{"compound": "MgNi3", "space_group": "P-4m2", "system": "neutral V(Ni) center (16-fold site), 24-atom cell, Mg-rich growth conditions", "method": "optB88-vdW", "remark": "doubtful: it includes the strain energy of another functional's geometry", "energy of formation [eV]": 0.75}
{"compound": "ScPt6Zn", "space_group": "P4/mmm", "system": "Cd(Zn) center, 1 of 4 replaced", "method": "GGA-PBEsol", "ΔE_sub [eV]": 0.65}
{"compound": "GeGaF5", "space_group": "C2/c", "method": "HSE", "remark": "doubtful: it includes the strain energy of another functional's geometry", "formation energy [eV/atom]": -2.45}
{"compound": "K2NaRhF6 (110) surface", "space_group": "Fm-3m", "system": "5.9 Å thin film", "method": "r²SCAN", "ionization energy [eV]": 5.31}
{"compound": "Zr2TiVN4", "space_group": "R3m", "method": "HSE", "calculated band gap [eV]": 0.00}
{"compound": "Pb2CoWO6", "space_group": "C2/m", "method": "HSE", "remark": "not the ground state", "calculated widest band gap in the vicinity of the Fermi level [eV]": 2.491, "calculated electronic gap between occupied and empty levels [eV]": 2.491, "maximum local spin moment [μB]": 2.716}
{"compound": "YSc4Ir5", "space_group": "P4/mmm", "method": "SevenNet-l3i5 (machine-learned potential)", "bulk modulus B0 [GPa]": 155}
{"compound": "kesterite-type Cu2ZnGeS4", "system": "Sn(Zn) center, 1 of 5 replaced", "method": "HSE", "remark": "doubtful: it includes the strain energy of another functional's geometry", "ΔE_sub [eV]": 2.58}
{"compound": "MgAg2In", "space_group": "Fm-3m", "method": "GGA-PBEsol", "density of states N(E) averaged over approximately EF ± 0.2 eV [states/eV per atom]": 0.206, "average electron speed at the Fermi level [10⁵ m/s]": 14.10}
{"compound": "NbSnS3Se", "space_group": "P3m1", "system": "Pb(Sn) center (next to 6 S), 1 of 6 replaced", "method": "r2SCAN+D3(BJ)", "cell length a [angstrom]": 3.571, "c [angstrom]": 23.90, "mean dopant–neighbour distance over the 6 closest atoms [angstrom]": 2.628, "ΔV/V (per-atom volumes) [%]": 0.540}
{"compound": "Ti6NbBi", "space_group": "Amm2", "system": "neutral He(i) center, cell size N_atoms = 32", "method": "r²SCAN", "max. displacement of host atoms [angstrom]": 0.191}
{"compound": "NaCrF6", "space_group": "Fm-3m", "system": "(001) surface, 4.1 Å film", "method": "r2SCAN+rVV10", "ionization energy [eV]": 8.04}